## Sn2ZnCdGeTe5 (R3m, No. 160)
DFT (r2SCAN) results
density: 5.92 g/cm³
energy above competing phases: 40 meV/atom
cohesive energy: 2.74 eV/atom

## BiPbBaTlAsF5 (R3m, No. 160)
rev-vdW-DF2 results
density: 6.78 g/cm³
energy above competing phases: 61 meV/atom

## VIrGe (F-43m)
DFT (r2SCAN) results
density: 10.72 g/cm³
energy above competing phases: -114 meV/atom

## Ir3Rh2AgAs4Te8 (P-3, No. 147)
r2SCAN+rVV10 results
density: 9.51 g/cm³
energy above competing phases: 107 meV/atom
cohesive energy: 4.22 eV/atom
states at Fermi level: 0.11 per eV per atom

## Be2Si8C9 (P-4m2)
DFT (r2SCAN) results
density: 3.14 g/cm³
energy above competing phases: 28 meV/atom
cohesive energy: 6.24 eV/atom

## hafnium titanium oxide (HfTiO4) (P2_1/c, No. 14)
DFT (r2SCAN) results
density: 6.81 g/cm³
cohesive energy: 7.26 eV/atom
experimental value: HfTiO4 (Pbcn): density 7.21 g/cm³

## cesium zinc telluride (Cs2Zn3Te4) (Ibam, No. 72)
DFT (r2SCAN) results
density: 5.10 g/cm³
energy above competing phases: -14 meV/atom
cohesive energy: 2.52 eV/atom

## lithium gallium nitride (LiGaN) (P-3m1, No. 164)
DFT (r2SCAN) results
density: 4.74 g/cm³
energy above competing phases: 65 meV/atom
cohesive energy: 3.62 eV/atom

## copper rhenium oxide (Cu2Re3O9) (P6/mmm, No. 191)
DFT (r2SCAN) results
density: 7.32 g/cm³
energy above competing phases: 335 meV/atom
cohesive energy: 5.18 eV/atom
states at Fermi level: 0.31 per eV per atom

## CuZn2Sb2O8 (C2/m)
DFT (r2SCAN) results
density: 6.06 g/cm³
energy above competing phases: 94 meV/atom
cohesive energy: 4.06 eV/atom

## aluminum niobium oxide (Al3NbO6) (P6_3/mmc, No. 194)
r2SCAN+rVV10 results
density: 4.69 g/cm³
energy above competing phases: 58 meV/atom
cohesive energy: 6.63 eV/atom

## rhenium aluminum germanide (ReAlGe) (I4mm, No. 107)
DFT (r2SCAN) results
density: 11.12 g/cm³
energy above competing phases: -23 meV/atom
cohesive energy: 5.27 eV/atom

## potassium silver sulfide (KAgS) (Cmcm, No. 63)
r2SCAN+rVV10 results
density: 3.40 g/cm³
energy above competing phases: 65 meV/atom
cohesive energy: 3.11 eV/atom

## GeSi2N4 (Cc, No. 9)
DFT (r2SCAN) results
density: 3.96 g/cm³
energy above competing phases: 7 meV/atom
cohesive energy: 5.51 eV/atom

## MgSb2O4 (P42/mbc)
DFT (r2SCAN) results
density: 5.11 g/cm³
energy above competing phases: -54 meV/atom
cohesive energy: 4.48 eV/atom
experimental value: density 5.09 g/cm³

## intermetallic Re3Ni (Pm-3m, No. 221)
DFT (r2SCAN) results
density: 18.80 g/cm³
energy above competing phases: 130 meV/atom
cohesive energy: 6.81 eV/atom
states at Fermi level: 0.60 per eV per atom

## strontium tungsten oxide (Sr3WO6) (P2_1/c, No. 14)
DFT (r2SCAN) results
density: 6.11 g/cm³
energy above competing phases: 6 meV/atom
cohesive energy: 6.03 eV/atom

## B3O2F5 (Cc, No. 9)
DFT (r2SCAN) results
density: 2.33 g/cm³
energy above competing phases: 5 meV/atom
cohesive energy: 5.72 eV/atom

## zinc titanium nitride (ZnTi4N5) (I4/m, No. 87)
DFT (r2SCAN) results
density: 5.68 g/cm³
energy above competing phases: 57 meV/atom
cohesive energy: 5.96 eV/atom
states at Fermi level: 0.27 per eV per atom

## Sr4AsN4 (C2, No. 5)
r2SCAN+rVV10 results
density: 4.43 g/cm³
energy above competing phases: 105 meV/atom
cohesive energy: 4.16 eV/atom

## ruthenium carbide (RuC) (F-43m, No. 216)
DFT-PBEsol results
density: 8.20 g/cm³
energy above competing phases: 449 meV/atom

## titanium iron antimonide (Ti5Fe7Sb4) (P-43m, No. 215)
DFT (r2SCAN) results
density: 8.02 g/cm³
energy above competing phases: 198 meV/atom
cohesive energy: 4.27 eV/atom
states at Fermi level: 0.44 per eV per atom

## lanthanum aluminum chromium sulfide (La3AlCrS7) (P6_3, No. 173)
DFT (r2SCAN) results
density: 4.35 g/cm³
energy above competing phases: -13 meV/atom
cohesive energy: 5.32 eV/atom

## zinc tin selenide (ZnSnSe3) (I-42d, No. 122)
r2SCAN+rVV10 results
density: 5.27 g/cm³
cohesive energy: 3.21 eV/atom

## BaMgPbSb (P-3m1)
optB86b-vdW results
density: 5.99 g/cm³
energy above competing phases: 10 meV/atom
states at Fermi level: 0.01 per eV per atom

## calcium indium phosphide (CaIn2P2) (P6_3/mmc, No. 194)
r2SCAN+rVV10 results
density: 4.49 g/cm³
energy above competing phases: -68 meV/atom
cohesive energy: 3.69 eV/atom

## NaGeB6 (Cmcm)
DFT (r2SCAN) results
density: 3.43 g/cm³
energy above competing phases: 87 meV/atom
cohesive energy: 5.28 eV/atom

## scandium tungsten oxide (Sc2WO6) (P4_2/mnm, No. 136)
r2SCAN+U results
density: 5.82 g/cm³
energy above competing phases: 6 meV/atom

## tin arsenide (Sn3As4) (I-42m, No. 121)
r2SCAN+rVV10 results
density: 5.65 g/cm³
energy above competing phases: 18 meV/atom
cohesive energy: 3.30 eV/atom

## indium gallium sulfide (InGa3S4) (Pnma, No. 62)
r2SCAN+rVV10 results
density: 4.17 g/cm³
energy above competing phases: 21 meV/atom
cohesive energy: 3.74 eV/atom

## chromium molybdenum oxide (CrMo8O27) (Ama2, No. 40)
r2SCAN+U results
density: 4.46 g/cm³
energy above competing phases: 56 meV/atom

## V2Mo3H (I-4m2)
DFT (r2SCAN) results
density: 8.52 g/cm³
energy above competing phases: 47 meV/atom
states at Fermi level: 0.45 per eV per atom